Compound	Symmetry	Method	Remark	Result
Ba2PdAuSb2	P-6m2	r2SCAN+rVV10	-	minimum Au–Sb interatomic distance 2.69 angstrom; minimum Pd–Sb interatomic distance 2.69 angstrom; minimum Ba–Pd interatomic distance 3.57 angstrom
VCl4	P-1	HSE06	-	max abs(m) in V atomic spheres 0.88 μ_B
MgAu4Zn2Ga	R-3m	r²SCAN	-	reflectance trough wavelength 600 nm; reflectance at the dip 75 %
Gd$_{2}$Se$_{2}$Te	Immm, #71	HSE06	-	theoretical minimum vertical gap between the valence and conduction bands 2.11 eV; theoretical E$_{gap}$ with SO coupling 2.00 eV
In$_{2}$SrY	P4/mmm, #123	r²SCAN	-	colour parameter L* 83; a* -2; CIELAB b* 2; C* value in CIELAB color space 3
In$_{2}$SeTe$_{3}$Zn	P1, #1	r2SCAN+rVV10 shifted to the HSE06 gap	-	long-wavelength index of refraction 2.87; ε$_{∞}$ 8.25; 589 nm refractive index 3.37; birefringence in the long-wavelength limit 0.108; double refraction for 589 nm light 0.178; lowest photon energy with direct absorption coefficient α$_{dir}$ ≥ 1 μm⁻¹ 1.72 eV
Hg2SIBr	C2/m	r2SCAN+rVV10	-	hole effective mass along the b axis 0.54 m_e; a-axis hole effective mass 7.2 m_e
As$_{4}$MoTi	Cm, #8	r²SCAN	-	colour parameter L* 76; a* 1; CIELAB b* -1; C* value in CIELAB color space 1
BeHgS$_{2}$	Cm, #8	r²SCAN	-	effective electron mass in the c direction 0.21 m_e; conduction-band effective mass along b 0.23 m_e; effective mass of electrons normal to the (100) plane 0.32 m_e
CaCu$_{4}$Sn$_{2}$	I4/mcm, #140	r²SCAN	-	real part ε$_{1}$ of the complex permittivity for 633 nm light 5.1; ε$_{2}$ at 633 nm 20
K$_{3}$Sc$_{3}$Te$_{8}$U	R-3m, #166	r2SCAN+rVV10	-	average Bader charge of K 0.79 e; average Bader charge of Sc 1.71 e; average Bader charge of U 1.76 e; average Bader charge of Te -1.16 e
magnesium bisulfate	P2$_{1}$/c, #14	r²SCAN	-	H 1s orbital occupancy per atom 0.4; occupied H 1s band center relative to the valence band maximum -8.17 eV; S 3p orbital occupancy per atom 1.3; occupied S 3p band center relative to the valence band maximum -6.32 eV; O 2p orbital occupancy per atom 4.9; occupied O 2p band center relative to the valence band maximum -3.04 eV
Au$_{2}$Zn$_{9}$Zr$_{3}$	Immm, #71	r²SCAN	-	unscreened free-carrier plasma energy ħω_p 3.34 eV; minimum unscreened plasma energy over polarizations 2.87 eV; lowest plasmon frequency 13.74 eV; Q$_{LSP}$ (−ε′/ε″) at 633 nm 0.17; solar energy absorption of an opaque layer 41 %; luminous transmittance T$_{lum}$ for a 10 nm thin film 27 %
CoNi$_{4}$Rh$_{4}$	I4/mmm, #139	r²SCAN	metallic, and in good metals electrons carry most of the heat	bulk/shear modulus ratio 2.13; longitudinal sound velocity 5.84 km s⁻¹; shear wave velocity 3.13 km s⁻¹; mean sound velocity v$_{m}$ 3.50 km s⁻¹; θ$_{D}$ 452 K; κ$_{L}$,min 1.3 W m⁻¹ K⁻¹
La3RhPd2In3	P-62m	r²SCAN	-	colour parameter L* 75; a* 0.00; CIELAB b* 0.00; C* value in CIELAB color space 1
AlGa$_{2}$Sr$_{3}$	P2$_{1}$/c, #14	r²SCAN	-	heat of formation -0.4 eV atom⁻¹